Computed values

linear response in r2SCAN gives Pd3S2 [R32, no. 155] (spin-orbit: if heavy) an electron-phonon coupling constant λ of 0.30.
r2SCANh predicts that InSi2P [Pmn21] has a magnetic moment of 0.0 μB per atom.
PBEsol predicts that MgNb6O16 [P-1, no. 2] has a rigidity modulus of 69 GPa and a Young's modulus of 178 GPa.
r2SCAN predicts that PbNb2O6 [P-3] has a r2SCAN high-frequency relative permittivity of 4.94.
Boltzmann equation in r2SCAN+U, with Mg's mass set to 58.7 gives MgNiO2 [R-3m, no. 166] (temperature: 300, mass of: Mg, mass: 58.7) (remark: without scattering by spins) a lattice thermal conductivity along the b axis at 300 K (BTE, r2SCAN+U) with the atomic mass of one element modified of 25.23 W/(m K) and a r²SCAN+U Boltzmann transport lattice thermal conductivity κ_lat along c at 300 K with one element assigned a different mass of 26.52 W/(m K).
r2SCAN, from the elastic constants predicts that Cs3IS4SiSr [P21/c, no. 14] has a polycrystalline longitudinal sound velocity of 2.57 km/s, a transverse elastic wave velocity vt of the polycrystalline material of 1.38 km/s and a Debye temperature θD calculated from elastic constants of 134 K.
r2SCAN predicts that ScS [P-6m2] (spin-orbit: if heavy) has a logarithmic average phonon frequency ω_log in r2SCAN, including any spin-orbit correction of 22.8 meV, a clean-limit λL (r2SCAN, SOC-corrected where applicable) of 69 nm, a coherence length ξ of the defect-free superconductor from r2SCAN, with any correction for spin-orbit interaction of 162 nm, a r2SCAN Fermi-surface spread of the superconducting gap Δk, including any spin-orbit correction of 29 % and a λ⟨ω²⟩ (r2SCAN, with any SOC correction) of 337 meV².
HSE06+D3 predicts that AgBTe2 [I-42d, no. 122] has a high-frequency dielectric constant ε∞ of 9.32, a wavenumber of the lowest optical phonon at the Γ point of 28 cm-1 and a frequency of the highest optical mode at the Γ point (LO–TO splitting included) of 576 cm-1.
r2SCAN gives the (0 0 1) C6Nb5Sc surface [P4/mmm, no. 123] a surface energy of 1.5 J/m^2.
r2SCAN predicts that Cd11Na [I41/amd, no. 141] has an average volume per atom of 23 Å³ per atom.
r2SCAN gives Al2BeGeN4 [I-42m, no. 121] a crystallographic density Dx of 4.04 g/cm3, an energy above the convex hull of competing phases of 38 meV atom⁻¹ and a crystal binding energy relative to isolated atoms of 5.41 eV atom⁻¹.
r2SCAN predicts that Sr2PdO3 [Immm] has a calculated Kane energy EP of the lowest direct interband transition of 0.00 eV.